Hf3Nb3Al2C4 (P3m1, #156), 4 GPa
functional: r2SCAN
change in volume: -2.034 %

ordered Mg0.5Zn0.5O (R3m, #160), 4 GPa
functional: PBEsol
change in volume: -2.793 %